Compound; Space group; Case; Method; Remark; Specific surface energy [J m⁻²]
(100) tetragonal AlIn4N5 surface; I-4m2, #119; film thickness 5.1 Å; PBEsol; doubtful: the cells may differ in a second way, such as a distortion that only some of them made, so their differences needn't come from the stated change; 1.65
(110) tetragonal AlTi5Zn4 surface; P4/mmm, #123; film thickness 7.9 Å; PBEsol; -; 1.92
HfTiN; C2/m; (001) surface, 19.4 Å film; PBEsol; -; 2.13
CaCu2Al; P63/mmc; (10-10) surface, 10.9 Å film; r2SCAN; -; 1.45